* amorphous SiO2 with 4.1 OH per nm², (cyclopentadienyl)trimethoxohafnium adsorbed on a full inhibitor layer of bis(dimethylamino)dimethylsilane (bound by SiMe2(NMe2)2 + H* → SiC4H12N* + C2H7N; 2.1 per nm²), 1.45 nm² cell: transition-state theory on optB88-vdW//r²SCAN+rVV10 (remark: not checked against measurements; one patch of a glass that a learned potential made; the slab has a lower form; with estimated vibrations) Arrhenius activation energy of molecular desorption (250 °C) 0.93 eV, log10 of the rate constant of molecular desorption in s⁻¹ (150 °C) 7.2, log10 of the rate constant of molecular desorption in s⁻¹ (250 °C) 9.4, log10 of the rate constant of molecular desorption in s⁻¹ (350 °C) 10.8
* unmodified copper (111), ordered monolayer of the thiol C6H5F9S (R-SH → RS* + ½ H2, R = 1H,1H,2H,2H-perfluorohexyl), surface density 3.64 molecules per nm², 2 in each cell: rev-vdW-DF2 (remark: not checked against measurements; without the metal adatoms that real thiolates bind) reaction energy per molecule (from the uncoated surface and the gas, negative if favourable) -1.53 eV, reaction energy per area (from the uncoated surface and the gas, negative if favourable) -5.6 eV/nm²
* monoclinic HfO2 (P21/c), Hg on Hf's site, in its lowest form at each charge: r²SCAN (remark: not checked against measurements) lowest principal value of the elastic dipole (positive if it expands the crystal) (charge 0) 6.2 eV, middle principal value of the elastic dipole (positive if it expands the crystal) (charge 0) 15.5 eV, highest principal value of the elastic dipole (positive if it expands the crystal) (charge 0) 18.3 eV
* bare TiN(100), reaction MoF6 → MoF6* (between the inhibitors) at a full inhibitor layer of butanethiol (bound by BuSH → C4H9S* + ½ H2; 5.6 per nm²), less one molecule per cell,, 1.78 nm² cell: rev-vdW-DF2//r²SCAN+rVV10 (remark: not checked against measurements; the inhibitors move aside, over an unknown barrier; the reference layer relaxed to a lower form; the top may be a constrained point on the way into the layer) transition-state energy (relative to the separated reactants) -0.72 eV
* fluorinated (111) surface of cubic bixbyite In₂O₃, 3.4 F atoms/nm², reaction In* + pyridine(g) → In(py)* (py = pyridine) at a top In atom (originally bonded to 3 O and 3 F), surface area of 1.78 nm² per cell: r²SCAN+rVV10 (remark: not checked against measurements; a state may be metastable) reaction energy of the ligand's uptake -0.75 eV
* Mo(110) (clean surface), C atom (in C2H5; bonded to 3 H and C, and to Mo of the surface) of reacted EtI (split into C2H5 (on Mo) and I (on Mo)), adsorbate coverage of 0.89 per nm²: r²SCAN ΔSCF on r²SCAN+rVV10 geometries (remark: not checked against measurements; other products may be lower) core-level C 1s binding-energy shift (relative to C bonded to 3 H and C in gaseous EtI, after adding the adsorbate-free surface's work function) -1.25 eV, initial-state part of the C 1s shift (relative to C bonded to 3 H and C in gaseous EtI, after adding the adsorbate-free surface's work function) 1.67 eV, final-state (screening) part of the C 1s shift (relative to C bonded to 3 H and C in gaseous EtI, after adding the adsorbate-free surface's work function) -2.92 eV
* CoSi(s) formation via CoH(PF₃)₄(g) + 1/3 Si₃H₈(g) → CoSi(s) + 4 PF₃(g) + 11/6 H₂(g): rev-vdW-DF2 (remark: this method missed its lab check, putting depositions too far uphill) electronic reaction energy 0.64 eV, reaction free energy with each gas at 1 bar (200 °C) -2.74 eV, reaction free energy with each gas at 1 bar (300 °C) -3.37 eV, reaction free energy with each gas at 1 bar (400 °C) -4.00 eV
* acid hydrolysis of the Mo–O bond in the MoO₃ cluster model MoO₂(OH)-OMoO₂OH by aqueous H₃O⁺, 3 extra explicit H2O, [etchant] = 1 M, hydrolysis pathway: LC-ωPBE-D3(BJ)/SMD//B3LYP-D4 (remark: this method missed its lab check; the change with temperature is unreliable; rough, as its top isn't a saddle; probably too high, as the hydronium must stay beside the bond; the metal has fewer neighbors than in many solids, so may react far more easily than its film; the metal may hold too few waters; ωB97M-V's barriers on metals are below measured ones; forms with a further bridge, which can be much lower, were left out) log10 of the Eyring rate per bond in s⁻¹ (80 °C, 1 mol/L of etchant) 2.7, log10 of the Eyring rate per bond in s⁻¹ (160 °C, 1 mol/L of etchant) 2.5
* isolated slab with 5 metal-atom layers built from bulk Fm-3m ZrO₂ in the (111) orientation, in-plane lattice relaxed, with areas as cut, bare, held to its symmetry: r²SCAN+rVV10 (remark: not checked against measurements; keeps its phase only while its symmetry is held) mean bond length of O bound to 3 cations (at the surface) 2.19 Å, mean Bader charge of O bound to 3 cations (at the surface) -1.34 e, mean bond length of O bound to 4 cations (at the surface) 2.18 Å, mean Bader charge of O bound to 4 cations (at the surface) -1.35 e
* single substitutional Co impurity in the surface plane of Ir(111): rev-vdW-DF2 height of Co above the clean surface's top atoms -0.06 Å, displacement of Co from the lattice site 0.06 Å, distance from Co to the nearest Ir 2.62 Å, Bader charge of Co 0.39 e, change in the slab's magnetic moment 1.7 μB, largest displacement of a host atom 0.02 Å
* MoO(OH)Cl₂* dissociation to MoOCl₂* + OH* on Mo₃Si(110)-Si: r²SCAN+rVV10//rev-vdW-DF2 (remark: the same calculation in rev-vdW-DF2 missed its lab check) activation barrier from the adsorbed reactant 0.48 eV
* the gas-phase reaction WO2F → WOF + O: rev-vdW-DF2//PBE0-D3(BJ) (remark: not checked against measurements) reaction enthalpy at 298 K 746.5 kJ/mol
* gas-phase reaction LaCl2I → LaCl2 + I: a collision-limit estimate on r²SCAN-D4//PBE0-D3(BJ) (remark: not checked against measurements) log10 of an upper bound on the high-pressure rate constant in s⁻¹ (200 °C) -25.3, log10 of an upper bound on the high-pressure rate constant in s⁻¹ (300 °C) -18.0, log10 of an upper bound on the high-pressure rate constant in s⁻¹ (400 °C) -13.0
* wz-Al₀.₆₇Sc₀.₃₃N with a cation-site La concentration of 8.33%, (0001) epitaxial film, +1% biaxial strain, alloy modeled by one Al₂₈Sc₁₆La₄N₄₈ SQS: PBEsol (remark: the same calculation in r2SCAN+rVV10 missed its lab check) electromechanical coupling kt² 22.9 %
* vitreous Y₂O₃, reaction Y-O + H2O → Y-OH + H-O of one molecule with one Y-O bond, on average for 3 bonds taken as representative: rev-vdW-DF2 on r²SCAN+rVV10 geometries (remark: the same calculation in r2SCAN+rVV10 missed its lab check on reaction energies; a learned potential made the glass; the search is unsure in glasses with a metal; many such bonds gave no path; at some sites the attacked bond doesn't fully break) reaction energy (from the free gas and the empty glass, negative if favourable) -0.59 eV
* amorphous In-Ga-Zn oxide (In:Ga:Zn = 1:2:1), O atom (bonded to 2 In and 2 Ga; 2.84 Å from the defect) at interstitial H (charge -1; as H on metal; nearest metals Zn at 1.6 Å, In at 2.2 Å, Ga at 2.2 Å, Ga at 3.3 Å and Zn at 3.6 Å): LAK on r²SCAN geometries (remark: such values missed their lab check; a learned potential made the glass; usually not the lowest form at this charge; includes a lasting rearrangement of the glass) quadrupole coupling C_Q of ¹⁷O 3.99 MHz